We ran PBEsol+DMFT on the (1 0 0) surface of CaMnOS (Cmc2_1) (film 9.4 angstroms in thickness) (remark: not the ground state) and found that its maximum long-time d-shell magnetic moment in the paramagnetic phase is 4.809 μB and its largest instantaneous d-electron local moment is 4.829 μB.